formula  symmetry  method  result  measured
inverse spinel nickel manganite  P4_122, No. 91  r2SCAN+U  largest local moment 3.94 μB; magnetization 0.94 T; magnetic energy difference ΔE = E_other − E_FM (lowest-energy other order) -40 meV per magnetic atom  NiMn2O4 (spinel, Fd-3m): saturation moment per atom 0.25 μB
monoclinic Tl2Si2O7  C2/m, No. 12  G0W0 from r2SCAN  calculated fundamental band gap from G₀W₀ 3.22 eV  -